Simulation summary

| crystal | symmetry | case | theory | result | lab value |
|---|---|---|---|---|---|
| Au2AsPO8 | C2 | +1.5% biaxial strain in the (001) plane, other dimensions held | DFT-PBE | E_strained − E_unstrained 0.977 meV per atom; average in-plane normal stress (+ tensile, − compressive) 1.033 GPa | - |
| rhombohedral B2NP | R3m | (0001) in-plane biaxial strain of -1% | DFT-PBE | a-axis length 2.885 Å; c lattice constant 14.50 Å; D_calc 3.173 g cm⁻³; ⟨dNN⟩ 1.687 Å; shortest N nearest-neighbour distance 1.584 Å; maximum first-shell N–neighbour separation r_max 1.737 Å | - |
| WMoS6 | P4/mmm | - | DFT-r2SCAN | average DOS within approximately ±0.2 eV of the Fermi level 0.616 states/eV per atom | - |
| monoclinic CdCaSi2O6 | C2/c | - | DFT (LDA) | transverse elastic wave velocity in the polycrystal 3.279 km s⁻¹; elastic-constant Debye temperature TD 480.4 K | - |
| rhombohedral TiMg2SiO6 | R3 | pressurized to 9 GPa | GW (G₀W₀@PBE) | calculated Eg^dir 5.967 eV | - |
| YIn2N3 | P-3m1 | on the lattice of YSc2N3 | DFT-PBE | lowest Γ-point phonon frequency excluding acoustic modes (imaginary reported as negative) 108.4 cm-1 | - |
| orthorhombic ordered NiGe0.5Si0.5 | Pmm2 | +2.4% strain applied along the [001] axis | MACE-MPA-0 (machine-learned potential) | E_strained − E_unstrained 5.972 meV per atom; uniaxial stress (tension positive) 6.153 GPa | - |
| rhombohedral ordered Mg0.75Hg0.25Te | R3m | - | DFT-PBE | ΔEf -0.7 eV/atom | - |
| B2O3-I | - | - | GLLB-SC | calculated Eg^dir 11.18 eV | - |
| CuPt-ordered InAlP2 | R3m | -4.5% biaxial strain in the (0001) plane | DFT-PBE | relative change in the (0001) interplanar spacing 2.569 % | - |
| SnGeSe2 | Pmn21 | - | DFT (LDA) | calculated Eg^dir 0.700 eV | - |
| orthorhombic Fe4Ni intermetallic | Fmmm | - | DFT-PBE | magnetic moment per atom 2.0 μB per atom | Fe0.8Ni0.2 (alloy): saturation moment per atom = 2.22 μB |